GGA-PBEsol gives Pt2PdNiSi4 (Pm) a lattice constant a of 5.440 Å, a length of lattice vector b of 3.509 Å, a cell length c of 5.888 Å, a theoretical density of 9.861 g/cm³, a mean nearest-neighbor separation of 2.371 Å and a cell angle beta (conventional cell) of 90.25 deg.
GGA-PBE predicts that lanthanum scandium oxide (LaScO3) (P3m1) has a lattice constant a of 3.711 Å, a cell length c of 5.945 Å, a theoretical density of 5.431 g/cm³ and a mean nearest-neighbor separation of 2.197 Å. In experiments on LaScO3 (perovskite, Pnma), the density is 5.786 g/cm³ (from unit-cell volume).